Relaxed structures from a DFT study of the 180° domain wall on (010) in polar orthorhombic (Pca21) Hf0.875Zr0.125O2

They can include metastable forms and reference structures, such as a clean host or a free molecule. Learned potentials proposed many of the starting structures, and made any amorphous part.

The alloy with the wall at one place (49 Hf, 112 O and 7 Zr atoms), relaxed in r2SCAN+rVV10:
168
Lattice="5.0481 5.236 0.0004 -5.0481 5.236 -0.0005 0.0026 -0.0001 35.0984" pbc="T T T"
O 1.18 1.25 0.225
O 1.182 6.486 0.227
O -1.342 6.607 0.23
O 3.704 6.605 0.226
Hf -2.565 5.055 1.149
Hf -0.047 2.8 1.15
Hf 2.482 5.059 1.15
Hf -0.04 8.036 1.151
O 1.826 3.285 2.1
O -0.693 4.568 2.113
O 4.349 4.563 2.118
O 1.835 8.519 2.109
O -0.677 1.947 2.882
O -3.21 5.897 2.879
O 1.849 5.9 2.885
O -0.665 7.181 2.882
Hf -0.02 0.174 3.841
Hf -0.018 5.412 3.842
Zr -2.546 7.686 3.835
Hf 2.506 7.68 3.84
O -1.284 3.851 4.794
O -3.806 4.002 4.794
O 1.237 4.011 4.808
O -1.277 9.094 4.806
O 1.237 1.382 5.22
O -1.278 6.464 5.219
O 3.766 6.471 5.214
O 1.244 6.626 5.214
Hf -0.022 2.791 6.17
Hf -2.549 5.065 6.168
Hf 2.507 5.067 6.173
Hf -0.018 8.028 6.171
O -0.714 4.55 7.143
O 1.813 3.312 7.156
O 4.346 4.555 7.152
O 1.818 8.544 7.153
O -0.698 1.938 7.882
O -3.221 5.925 7.88
O 1.834 5.931 7.878
O -0.707 7.179 7.878
Hf -0.012 0.173 8.858
Zr -0.02 5.402 8.855
Hf -2.54 7.687 8.86
Hf 2.509 7.684 8.86
O -1.282 3.837 9.832
O -3.8 4.011 9.823
O 1.253 4.006 9.829
O -1.274 9.084 9.822
O 1.248 1.391 10.23
O -1.279 6.47 10.237
O 3.775 6.461 10.229
O 1.255 6.633 10.236
Hf -0.015 2.787 11.194
Hf -2.537 5.063 11.195
Hf 2.513 5.068 11.193
Hf -0.012 8.027 11.192
O 1.82 3.304 12.166
O -0.701 4.548 12.175
O 4.343 4.544 12.179
O 1.824 8.54 12.174
O -0.697 1.93 12.9
O -3.23 5.915 12.899
O 1.831 5.918 12.905
O -0.686 7.161 12.899
Hf -0.012 0.17 13.884
Hf -0.012 5.411 13.881
Zr -2.54 7.689 13.88
Hf 2.513 7.686 13.88
O -1.274 3.85 14.843
O -3.794 4.008 14.843
O 1.242 4.009 14.847
O -1.262 9.086 14.847
O 3.781 6.477 15.25
O 1.249 6.633 15.247
O 1.249 1.378 15.267
O -1.266 6.463 15.264
Hf -0.011 2.793 16.216
Hf -2.531 5.062 16.216
Zr 2.513 5.071 16.223
Hf -0.005 8.03 16.217
O 1.848 3.279 17.179
O -0.669 4.563 17.18
O 4.392 4.561 17.182
O 1.859 8.518 17.174
O -0.689 1.944 17.942
O -0.683 7.186 17.947
O -3.202 5.9 17.95
O 1.835 5.904 17.959
Hf -0.029 0.182 18.909
Hf -0.036 5.418 18.907
Hf -2.556 7.673 18.905
Hf 2.492 7.677 18.909
O 1.191 3.868 19.833
O -1.333 3.987 19.834
O 3.715 3.988 19.834
O 1.193 9.104 19.832
O 1.221 1.371 20.288
O -1.304 6.487 20.289
O 3.744 6.487 20.288
O 1.219 6.608 20.289
Hf -0.08 2.802 21.212
Hf -2.602 5.056 21.213
Hf 2.441 5.057 21.211
Hf -0.081 8.034 21.21
O -1.953 3.289 22.175
O 3.099 3.293 22.177
O 0.566 4.574 22.169
O 0.574 9.808 22.162
O 0.562 1.96 22.943
O -1.971 5.909 22.944
O 3.066 5.911 22.943
O 0.553 7.192 22.945
Zr -0.099 0.171 23.898
Hf -0.104 5.413 23.9
Hf -2.626 7.683 23.903
Hf 2.42 7.68 23.903
O 1.159 3.856 24.856
O -1.363 4.005 24.856
O 3.679 3.996 24.868
O 1.167 9.08 24.866
O 1.165 1.239 25.282
O 1.157 6.466 25.274
O -1.363 6.622 25.275
O 3.678 6.627 25.282
Hf -0.103 2.794 26.229
Hf -2.62 5.064 26.232
Hf 2.418 5.066 26.232
Hf -0.101 8.023 26.232
O -1.941 3.308 27.214
O 3.113 3.312 27.22
O 0.579 4.555 27.208
O 0.587 9.789 27.2
O 0.583 1.944 27.938
O -1.947 5.925 27.944
O 3.089 5.928 27.943
O 0.578 7.172 27.943
Zr -0.102 0.167 28.916
Hf -0.103 5.411 28.919
Hf -2.629 7.688 28.92
Hf 2.421 7.682 28.924
O 1.157 3.854 29.879
O -1.362 4.001 29.874
O 3.674 4.003 29.892
O 1.157 9.073 29.885
O 1.155 1.246 30.294
O 1.154 6.467 30.296
O -1.363 6.628 30.287
O 3.673 6.625 30.305
Hf -0.106 2.792 31.252
Zr -2.626 5.067 31.259
Hf 2.413 5.063 31.256
Hf -0.11 8.028 31.255
O -1.963 3.281 32.219
O 3.072 3.283 32.217
O 0.549 4.567 32.213
O 0.54 9.798 32.216
O 0.569 1.946 32.98
O -1.953 5.904 32.997
O 3.087 5.9 32.988
O 0.568 7.185 32.983
Hf -0.087 0.181 33.943
Hf -0.082 5.417 33.945
Hf -2.61 7.677 33.948
Hf 2.439 7.672 33.944
O -1.312 3.868 34.871
O -3.836 3.988 34.87
O 1.212 3.988 34.868
O -1.312 9.106 34.873

The alloy with the wall at one place (49 Hf, 112 O and 7 Zr atoms), relaxed in r2SCAN+rVV10:
168
Lattice="5.0481 5.236 -0.0006 -5.0481 5.236 0.0004 -0.0038 -0.0001 35.0985" pbc="T T T"
O -1.275 1.371 0.234
O -3.799 6.485 0.234
O 1.248 6.488 0.23
O -1.276 6.605 0.23
Hf 0.026 2.8 1.156
Hf -2.497 5.055 1.157
Hf 2.546 5.056 1.153
Hf 0.023 8.033 1.154
O -3.156 3.293 2.123
O 1.899 3.288 2.118
O -0.623 4.573 2.113
O -0.63 9.807 2.105
O -0.617 1.959 2.886
O -3.123 5.911 2.887
O 1.914 5.908 2.886
O -0.609 7.19 2.888
Zr 0.044 0.169 3.842
Hf 0.049 5.412 3.843
Hf -2.476 7.679 3.847
Hf 2.572 7.681 3.846
O -1.214 3.854 4.8
O -3.734 3.997 4.812
O 1.308 4.004 4.8
O -1.221 9.079 4.81
O 1.314 1.391 5.226
O -1.213 6.466 5.217
O 3.828 6.475 5.225
O 1.308 6.621 5.218
Hf 0.046 2.793 6.173
Hf -2.473 5.064 6.176
Hf 2.565 5.064 6.175
Hf 0.048 8.022 6.176
O -0.643 9.788 7.144
O -3.165 3.31 7.163
O 1.884 3.309 7.158
O -0.632 4.556 7.151
O -0.641 1.941 7.882
O -3.143 5.927 7.887
O 1.892 5.923 7.887
O -0.63 7.174 7.886
Zr 0.045 0.168 8.858
Hf 0.053 5.407 8.864
Hf -2.473 7.685 8.864
Hf 2.573 7.683 8.868
O -1.205 3.846 9.817
O -3.734 3.993 9.828
O 1.314 4.009 9.826
O -1.217 9.078 9.834
O 1.314 1.398 10.236
O -1.203 6.472 10.231
O 3.834 6.474 10.247
O 1.314 6.617 10.243
Hf 0.054 2.794 11.196
Zr -2.474 5.068 11.203
Hf 2.578 5.059 11.201
Hf 0.053 8.024 11.198
O -3.137 3.278 12.164
O 1.918 3.284 12.16
O -0.596 4.561 12.16
O -0.604 9.802 12.157
O -0.62 1.949 12.928
O -3.149 5.902 12.943
O 1.906 5.9 12.932
O -0.628 7.179 12.924
Hf 0.027 0.181 13.888
Hf 0.031 5.417 13.888
Hf -2.495 7.676 13.893
Hf 2.556 7.672 13.887
O 1.253 3.868 14.817
O -1.27 3.987 14.815
O 3.778 3.987 14.812
O 1.253 9.102 14.814
O 1.281 1.371 15.274
O -1.241 6.485 15.268
O 3.806 6.484 15.269
O 1.283 6.604 15.268
Hf -0.021 2.8 16.194
Hf -2.544 5.054 16.193
Hf 2.505 5.058 16.193
Hf -0.014 8.035 16.193
O 3.161 3.284 17.142
O -1.896 3.281 17.151
O 0.637 4.562 17.161
O 0.632 9.802 17.156
O 0.603 1.943 17.925
O -1.901 5.894 17.923
O 3.137 5.9 17.927
O 0.614 7.183 17.926
Hf -0.044 0.176 18.883
Hf -0.042 5.408 18.887
Zr -2.563 7.684 18.879
Hf 2.479 7.679 18.882
O 1.217 3.856 19.847
O -1.305 4 19.839
O 3.751 4.011 19.849
O 1.221 9.086 19.84
O -1.306 1.39 20.256
O -3.833 6.463 20.263
O 1.222 6.469 20.257
O -1.3 6.616 20.264
Hf -0.042 2.788 21.213
Hf -2.568 5.062 21.212
Hf 2.486 5.067 21.214
Hf -0.041 8.029 21.215
O -1.873 3.311 22.2
O 3.168 3.306 22.195
O 0.65 4.55 22.187
O 0.643 9.787 22.194
O 0.634 1.938 22.927
O -1.9 5.927 22.922
O 3.162 5.925 22.922
O 0.647 7.176 22.92
Hf -0.046 0.171 23.901
Zr -0.044 5.401 23.898
Hf -2.571 7.682 23.903
Hf 2.48 7.684 23.902
O 1.219 3.836 24.877
O -1.315 4.003 24.876
O 3.739 4.011 24.863
O 1.214 9.081 24.863
O -1.311 1.388 25.273
O -3.837 6.459 25.273
O 1.218 6.468 25.278
O -1.316 6.631 25.278
Hf -0.051 2.786 26.238
Hf -2.576 5.063 26.237
Hf 2.477 5.064 26.237
Hf -0.045 8.025 26.233
O -1.888 3.3 27.218
O 3.169 3.304 27.209
O 0.643 4.542 27.222
O 0.639 9.782 27.218
O 0.627 1.921 27.941
O -1.882 5.912 27.943
O 3.157 5.917 27.947
O 0.632 7.165 27.942
Hf -0.049 0.172 28.925
Hf -0.05 5.404 28.925
Zr -2.569 7.687 28.923
Hf 2.471 7.684 28.922
O 1.201 3.848 29.889
O -1.316 4.006 29.886
O 3.745 4.007 29.89
O 1.212 9.084 29.885
O -1.311 1.395 30.289
O -3.843 6.462 30.307
O 1.205 6.474 30.292
O -1.311 6.612 30.309
Hf -0.056 2.792 31.259
Hf -2.579 5.06 31.258
Zr 2.473 5.07 31.265
Hf -0.051 8.027 31.259
O -1.92 3.281 32.217
O 3.137 3.277 32.22
O 0.594 4.559 32.224
O 0.608 9.797 32.222
O 0.62 1.947 32.989
O -1.908 5.898 32.992
O 3.151 5.902 33.001
O 0.628 7.178 32.983
Hf -0.034 5.416 33.949
Hf -2.556 7.671 33.948
Hf -0.026 0.179 33.952
Hf 2.495 7.676 33.95
O -1.251 3.868 34.877
O -3.774 3.984 34.878
O 1.272 3.987 34.874
O -1.252 9.102 34.873

The alloy with the wall at one place (49 Hf, 112 O and 7 Zr atoms), relaxed in r2SCAN+rVV10:
168
Lattice="5.0481 5.236 0 -5.0481 5.236 0 -0.0073 -0.0007 35.0985" pbc="T T T"
O -1.276 1.371 0.234
O -3.8 6.484 0.233
O 1.247 6.487 0.229
O -1.277 6.605 0.23
Hf 0.025 2.8 1.156
Hf -2.499 5.055 1.157
Hf 2.544 5.055 1.153
Hf 0.022 8.032 1.153
O -3.155 3.291 2.12
O 1.899 3.287 2.115
O -0.623 4.574 2.111
O -0.63 9.808 2.102
O -0.619 1.96 2.887
O -3.125 5.909 2.888
O 1.912 5.907 2.887
O -0.611 7.191 2.889
Zr 0.038 0.17 3.842
Hf 0.044 5.413 3.843
Hf -2.481 7.677 3.846
Hf 2.567 7.68 3.846
O -1.22 3.859 4.793
O -3.74 3.992 4.804
O 1.301 3.999 4.793
O -1.227 9.084 4.802
O 1.309 1.385 5.228
O -1.218 6.472 5.219
O 3.823 6.481 5.228
O 1.303 6.615 5.221
Hf 0.044 2.797 6.169
Hf -2.476 5.06 6.172
Hf 2.562 5.06 6.17
Hf 0.046 8.025 6.172
O -3.146 3.295 7.14
O 1.904 3.294 7.133
O -0.614 4.571 7.127
O -0.624 9.804 7.12
O -0.63 1.961 7.898
O -3.133 5.91 7.902
O 1.901 5.906 7.903
O -0.62 7.192 7.903
Zr 0.02 0.177 8.855
Hf 0.027 5.417 8.861
Hf -2.498 7.679 8.861
Hf 2.548 7.674 8.866
O 1.251 3.875 9.791
O -1.27 3.983 9.786
O 3.77 3.982 9.8
O 1.251 9.089 9.801
O 1.279 1.384 10.237
O -1.24 6.493 10.237
O 1.279 6.599 10.246
O 3.799 6.491 10.251
Hf -0.017 2.799 11.171
Zr -2.54 5.062 11.179
Hf 2.502 5.056 11.176
Hf -0.021 8.031 11.175
O -1.885 3.279 12.141
O 3.151 3.282 12.136
O 0.629 4.568 12.135
O 0.617 9.799 12.137
O 0.627 1.943 12.9
O -1.895 5.907 12.915
O 3.143 5.903 12.907
O 0.624 7.181 12.905
Hf -0.043 0.176 13.863
Hf -0.037 5.411 13.866
Hf -2.564 7.682 13.867
Hf 2.484 7.678 13.862
O 1.223 3.853 14.82
O -1.3 4.003 14.82
O 3.748 4.003 14.818
O 1.224 9.088 14.817
O -1.3 1.386 15.236
O -3.824 6.469 15.237
O 1.225 6.467 15.239
O -1.298 6.623 15.239
Hf -0.041 2.791 16.191
Hf -2.563 5.063 16.19
Hf 2.487 5.066 16.191
Hf -0.033 8.026 16.189
O -1.882 3.3 17.168
O 3.177 3.304 17.161
O 0.652 4.544 17.177
O 0.647 9.785 17.172
O 0.628 1.927 17.899
O -1.878 5.912 17.898
O 3.161 5.917 17.903
O 0.638 7.168 17.901
Hf -0.044 0.173 18.878
Hf -0.043 5.405 18.881
Zr -2.564 7.689 18.874
Hf 2.478 7.684 18.878
O 1.212 3.85 19.849
O -1.309 4.008 19.842
O 1.217 9.08 19.843
O 3.746 4.019 19.852
O -1.31 1.396 20.249
O 1.217 6.465 20.25
O -3.838 6.459 20.255
O -1.305 6.622 20.257
Hf -0.047 2.787 21.212
Hf -2.572 5.064 21.212
Hf 2.481 5.069 21.214
Hf -0.046 8.029 21.215
O -1.875 3.313 22.201
O 3.166 3.308 22.196
O 0.648 4.551 22.188
O 0.641 9.788 22.195
O 0.633 1.938 22.924
O -1.9 5.929 22.92
O 3.162 5.927 22.92
O 0.646 7.176 22.917
Hf -0.049 0.172 23.901
Zr -0.047 5.401 23.897
Hf -2.574 7.684 23.902
Hf 2.477 7.685 23.902
O 1.216 3.837 24.877
O -1.318 4.004 24.876
O 3.737 4.012 24.862
O 1.212 9.082 24.863
O -1.313 1.39 25.272
O -3.839 6.46 25.272
O 1.215 6.468 25.277
O -1.319 6.633 25.278
Hf -0.053 2.787 26.238
Hf -2.578 5.064 26.237
Hf 2.475 5.065 26.236
Hf -0.047 8.025 26.233
O -1.888 3.301 27.218
O 3.169 3.306 27.209
O 0.642 4.543 27.222
O 0.639 9.782 27.218
O 0.626 1.922 27.941
O -1.884 5.913 27.943
O 3.155 5.918 27.947
O 0.631 7.165 27.943
Hf -0.05 0.173 28.925
Hf -0.052 5.405 28.925
Zr -2.569 7.688 28.922
Hf 2.471 7.685 28.923
O 1.2 3.848 29.889
O -1.317 4.006 29.885
O 3.744 4.007 29.889
O 1.212 9.085 29.886
O -1.312 1.395 30.289
O -3.844 6.462 30.306
O 1.204 6.475 30.292
O -1.312 6.613 30.309
Hf -0.056 2.792 31.259
Hf -2.579 5.06 31.258
Zr 2.473 5.069 31.265
Hf -0.051 8.027 31.259
O -1.92 3.282 32.217
O 3.137 3.277 32.22
O 0.593 4.559 32.224
O 0.607 9.797 32.223
O 0.62 1.946 32.989
O -1.909 5.899 32.992
O 3.15 5.902 33.001
O 0.627 7.177 32.983
Hf -0.035 5.416 33.948
Hf -2.557 7.67 33.947
Hf -0.027 0.179 33.952
Hf 2.494 7.675 33.951
O -1.256 3.867 34.876
O -3.779 3.983 34.877
O 1.267 3.986 34.874
O -1.257 9.101 34.871

The alloy with the wall at one place (49 Hf, 112 O and 7 Zr atoms), relaxed in r2SCAN+rVV10:
168
Lattice="5.0481 5.236 0 -5.0481 5.236 0 -0.0073 -0.0007 35.0985" pbc="T T T"
O 1.181 1.249 0.229
O 1.179 6.488 0.226
O -1.345 6.606 0.226
O 3.704 6.608 0.23
Hf 2.478 5.057 1.149
Hf -0.044 8.034 1.149
Hf -0.041 2.801 1.152
Hf -2.565 5.056 1.153
O 1.83 3.289 2.113
O -0.691 4.574 2.109
O 4.35 4.572 2.1
O 1.825 8.529 2.118
O -0.685 1.96 2.881
O -3.191 5.911 2.882
O 1.846 5.908 2.881
O -0.677 7.191 2.883
Zr -0.025 0.17 3.838
Hf -0.019 5.413 3.839
Hf -2.544 7.679 3.842
Hf 2.504 7.682 3.842
O -1.283 3.854 4.795
O -3.802 3.998 4.808
O 1.239 4.005 4.796
O -1.29 9.08 4.805
O 1.245 1.393 5.221
O -1.282 6.466 5.211
O 3.759 6.474 5.22
O 1.24 6.623 5.213
Hf -0.022 2.794 6.169
Hf -2.542 5.065 6.172
Hf 2.496 5.065 6.17
Hf -0.021 8.022 6.171
O -0.705 4.555 7.148
O 4.333 4.551 7.141
O 1.811 3.311 7.155
O 1.81 8.549 7.161
O -0.712 1.941 7.875
O -3.214 5.929 7.879
O 1.821 5.925 7.88
O -0.701 7.173 7.879
Zr -0.023 0.167 8.852
Hf -0.016 5.407 8.858
Hf -2.542 7.686 8.858
Hf 2.505 7.685 8.863
O -1.273 3.842 9.818
O -3.802 3.999 9.83
O 1.246 4.014 9.827
O -1.285 9.074 9.835
O 1.246 1.406 10.227
O -1.272 6.465 10.222
O 3.765 6.467 10.238
O 1.245 6.625 10.234
Hf -0.018 2.79 11.195
Zr -2.545 5.073 11.201
Hf 2.505 5.063 11.199
Hf -0.019 8.021 11.198
O 1.822 3.301 12.177
O -0.692 4.544 12.178
O 4.346 4.549 12.176
O 1.813 8.532 12.184
O -0.71 1.93 12.905
O -3.24 5.922 12.918
O 1.816 5.919 12.908
O -0.718 7.161 12.901
Hf -0.029 0.172 13.886
Hf -0.024 5.409 13.886
Hf -2.551 7.684 13.889
Hf 2.5 7.679 13.885
O -1.288 3.85 14.839
O -3.813 4.003 14.842
O 1.235 4.004 14.839
O -1.288 9.086 14.841
O 1.236 1.384 15.262
O -1.286 6.471 15.259
O 3.761 6.469 15.261
O 1.238 6.619 15.258
Hf -0.027 2.792 16.211
Hf -2.545 5.059 16.212
Hf 2.501 5.062 16.213
Hf -0.02 8.029 16.212
O 1.835 3.286 17.161
O -0.684 4.564 17.173
O 4.357 4.559 17.178
O 1.842 8.52 17.17
O -0.691 1.949 17.943
O -3.223 5.893 17.94
O 1.836 5.899 17.945
O -0.68 7.18 17.942
Hf -0.045 0.18 18.903
Hf -0.042 5.415 18.905
Zr -2.571 7.677 18.898
Hf 2.481 7.674 18.902
O 1.179 3.874 19.834
O -1.343 3.984 19.83
O 3.712 3.995 19.842
O 1.183 9.104 19.831
O 1.206 1.363 20.289
O -1.309 6.479 20.291
O 3.733 6.491 20.284
O 1.212 6.607 20.283
Hf -0.091 2.797 21.211
Hf -2.615 5.055 21.211
Hf 2.438 5.06 21.213
Hf -0.09 8.037 21.212
O -1.956 3.293 22.179
O 3.083 3.288 22.174
O 0.566 4.57 22.163
O 0.56 9.806 22.172
O 0.542 1.954 22.946
O -1.991 5.912 22.942
O 3.071 5.91 22.943
O 0.555 7.193 22.941
Hf -0.114 0.175 23.902
Zr -0.111 5.405 23.898
Hf -2.639 7.68 23.903
Hf 2.412 7.682 23.903
O 1.154 3.844 24.87
O -1.38 3.997 24.868
O 3.674 4.005 24.855
O 1.149 9.089 24.857
O 1.147 1.23 25.276
O 1.154 6.474 25.282
O -1.38 6.627 25.281
O 3.674 6.62 25.276
Hf -0.116 2.788 26.234
Hf -2.64 5.063 26.233
Hf 2.412 5.064 26.233
Hf -0.11 8.027 26.229
O -1.956 3.3 27.212
O 3.101 3.304 27.203
O 0.575 4.545 27.217
O 0.571 9.784 27.213
O 0.557 1.924 27.94
O -1.952 5.912 27.942
O 3.087 5.916 27.946
O 0.562 7.168 27.942
Hf -0.117 0.174 28.922
Hf -0.118 5.406 28.922
Zr -2.636 7.687 28.92
Hf 2.404 7.685 28.919
O 1.133 3.85 29.885
O -1.384 4.006 29.881
O 3.677 4.008 29.886
O 1.145 9.086 29.882
O 1.138 1.227 30.304
O 1.138 6.476 30.289
O -1.379 6.613 30.306
O 3.67 6.632 30.286
Hf -0.124 2.793 31.255
Hf -2.646 5.06 31.255
Zr 2.405 5.07 31.262
Hf -0.119 8.028 31.256
O -1.988 3.282 32.214
O 3.069 3.277 32.217
O 0.525 4.561 32.22
O 0.539 9.799 32.219
O 0.551 1.948 32.985
O -1.976 5.899 32.989
O 3.083 5.902 32.998
O 0.559 7.179 32.98
Hf -0.095 0.18 33.948
Hf -0.102 5.417 33.945
Hf -2.624 7.671 33.944
Hf 2.426 7.676 33.947
O -1.322 3.867 34.873
O -3.845 3.985 34.874
O 1.202 3.988 34.87
O -1.322 9.102 34.868

The alloy with the wall at one place (49 Hf, 112 O and 7 Zr atoms), relaxed in r2SCAN+rVV10:
168
Lattice="5.0481 5.236 0 -5.0481 5.236 0 -0.0073 -0.0007 35.0985" pbc="T T T"
O 1.182 1.248 0.229
O 1.18 6.487 0.225
O -1.344 6.605 0.225
O 3.705 6.607 0.23
Hf 2.478 5.056 1.148
Hf -0.044 8.033 1.149
Hf -0.041 2.8 1.151
Hf -2.565 5.055 1.153
O 1.831 3.288 2.112
O -0.691 4.573 2.109
O 4.35 4.571 2.099
O 1.825 8.529 2.118
O -0.685 1.959 2.881
O -3.191 5.911 2.882
O 1.846 5.908 2.881
O -0.677 7.19 2.883
Zr -0.025 0.169 3.837
Hf -0.019 5.412 3.838
Hf -2.544 7.679 3.842
Hf 2.504 7.681 3.842
O -1.283 3.854 4.795
O -3.803 3.997 4.807
O 1.238 4.004 4.796
O -1.29 9.079 4.805
O 1.245 1.392 5.221
O -1.282 6.465 5.212
O 3.759 6.474 5.22
O 1.239 6.622 5.213
Hf -0.023 2.793 6.169
Hf -2.543 5.064 6.172
Hf 2.495 5.064 6.17
Hf -0.022 8.021 6.171
O 4.331 4.55 7.141
O -0.706 4.553 7.149
O 1.81 3.311 7.156
O 1.809 8.548 7.161
O -0.713 1.939 7.875
O -3.216 5.928 7.88
O 1.82 5.925 7.881
O -0.703 7.172 7.879
Zr -0.024 0.166 8.853
Hf -0.017 5.406 8.859
Hf -2.543 7.686 8.858
Hf 2.504 7.684 8.864
O -1.274 3.841 9.819
O -3.804 3.998 9.831
O 1.245 4.014 9.828
O -1.286 9.073 9.836
O 1.244 1.405 10.228
O -1.273 6.464 10.222
O 3.764 6.466 10.239
O 1.244 6.625 10.234
Hf -0.02 2.789 11.196
Zr -2.547 5.072 11.203
Hf 2.504 5.063 11.2
Hf -0.021 8.019 11.198
O 1.817 3.301 12.18
O -0.697 4.541 12.181
O 4.341 4.546 12.179
O 1.808 8.533 12.187
O -0.713 1.928 12.904
O -3.243 5.922 12.916
O 1.812 5.92 12.906
O -0.721 7.158 12.899
Hf -0.028 0.169 13.887
Hf -0.023 5.407 13.886
Hf -2.551 7.684 13.889
Hf 2.501 7.679 13.885
O -1.288 3.845 14.845
O -3.812 4.008 14.849
O 1.236 4.008 14.846
O -1.287 9.08 14.849
O 1.236 1.39 15.259
O -1.286 6.463 15.256
O 3.761 6.461 15.257
O 1.238 6.625 15.255
Hf -0.03 2.788 16.216
Hf -2.548 5.062 16.216
Hf 2.498 5.065 16.217
Hf -0.022 8.025 16.217
O 1.807 3.302 17.186
O -0.711 4.548 17.197
O 4.33 4.542 17.202
O 1.817 8.534 17.193
O -0.709 1.929 17.925
O -3.241 5.911 17.922
O 1.817 5.915 17.928
O -0.697 7.161 17.924
Hf -0.029 0.17 18.905
Hf -0.027 5.407 18.907
Zr -2.554 7.687 18.901
Hf 2.498 7.681 18.904
O -1.289 3.847 19.859
O -3.812 4.003 19.858
O 1.231 4.012 19.873
O -1.283 9.09 19.871
O 1.233 1.378 20.285
O -1.282 6.464 20.284
O 3.761 6.471 20.278
O 1.24 6.622 20.278
Hf -0.024 2.792 21.235
Hf -2.551 5.061 21.233
Hf 2.505 5.063 21.237
Hf -0.019 8.03 21.236
O 1.833 3.294 22.201
O -0.693 4.564 22.187
O 4.368 4.571 22.194
O 1.839 8.526 22.195
O -0.691 1.955 22.967
O -3.214 5.905 22.965
O 1.841 5.911 22.963
O -0.699 7.197 22.962
Hf -0.043 0.181 23.925
Zr -0.05 5.412 23.92
Hf -2.57 7.675 23.927
Hf 2.481 7.674 23.926
O 3.705 3.989 24.849
O 1.185 3.86 24.866
O -1.348 3.979 24.861
O 1.18 9.105 24.85
O 1.208 1.365 25.307
O -1.319 6.489 25.311
O 3.734 6.484 25.305
O 1.215 6.61 25.311
Hf -0.093 2.795 26.235
Hf -2.619 5.053 26.235
Hf 2.433 5.057 26.233
Hf -0.088 8.036 26.231
O -1.969 3.281 27.193
O 3.087 3.284 27.183
O 0.561 4.563 27.198
O 0.559 9.803 27.195
O 0.535 1.94 27.963
O -1.974 5.895 27.965
O 3.066 5.9 27.968
O 0.54 7.183 27.964
Hf -0.115 0.177 28.925
Hf -0.116 5.408 28.925
Zr -2.633 7.683 28.922
Hf 2.406 7.68 28.922
O 1.138 3.856 29.881
O -1.379 3.998 29.877
O 3.682 4 29.881
O 1.149 9.092 29.877
O 1.143 1.231 30.309
O 1.143 6.48 30.294
O -1.373 6.607 30.312
O 3.675 6.626 30.292
Hf -0.119 2.793 31.253
Hf -2.641 5.058 31.253
Zr 2.411 5.068 31.26
Hf -0.114 8.028 31.254
O -1.987 3.28 32.211
O 3.07 3.275 32.214
O 0.527 4.561 32.217
O 0.54 9.799 32.216
O 0.551 1.949 32.986
O -1.977 5.897 32.99
O 3.082 5.9 32.999
O 0.558 7.179 32.981
Hf -0.094 0.179 33.947
Hf -0.101 5.417 33.944
Hf -2.623 7.67 33.943
Hf 2.427 7.675 33.947
O -1.322 3.867 34.872
O -3.845 3.984 34.872
O 1.201 3.987 34.869
O -1.322 9.101 34.867
